4H-SiC, pair made of B on the Si site and a C self-interstitial, 4H polytype, -1 charge state, Si site with 4 C neighbors at 1.88–1.89 Å by r2SCAN (remark: such values missed their lab check) => initial-state C 1s binding-energy shift from the perfect crystal (one atom 0.7 Å from the defect's centre) -0.30 eV, initial-state C 1s binding-energy shift from the perfect crystal (one atom 1.9 Å from the defect's centre, the lower in value of 2 sorts there) -0.77 eV, initial-state C 1s binding-energy shift from the perfect crystal (mean over 2 atoms 1.9 Å from the defect's centre, the higher in value of 2 sorts there) 0.02 eV, initial-state C 1s binding-energy shift from the perfect crystal (one atom 2.1 Å from the defect's centre) -0.23 eV, initial-state Si 2p binding-energy shift from the perfect crystal (one atom 2.6 Å from the defect's centre) -0.35 eV, initial-state Si 2p binding-energy shift from the perfect crystal (mean over 2 atoms 2.9 Å from the defect's centre) -0.56 eV
cubic C [Fd3̄m], pair made of an O substitutional and a Sn substitutional, charge state -2 by r2SCAN (remark: such values missed their lab check) => initial-state C 1s binding-energy shift from the perfect crystal (one atom 2.6 Å from the defect's centre) -1.73 eV, initial-state C 1s binding-energy shift from the perfect crystal (one atom 2.7 Å from the defect's centre, the 3rd highest in value of 3 sorts there) -3.14 eV, initial-state C 1s binding-energy shift from the perfect crystal (one atom 2.7 Å from the defect's centre, the 2nd highest in value of 3 sorts there) -1.70 eV, initial-state C 1s binding-energy shift from the perfect crystal (one atom 2.7 Å from the defect's centre, the highest in value of 3 sorts there) -1.64 eV, initial-state C 1s binding-energy shift from the perfect crystal (one atom 2.8 Å from the defect's centre, the 3rd highest in value of 3 sorts there) -1.85 eV, initial-state C 1s binding-energy shift from the perfect crystal (one atom 2.8 Å from the defect's centre, the 2nd highest in value of 3 sorts there) -1.79 eV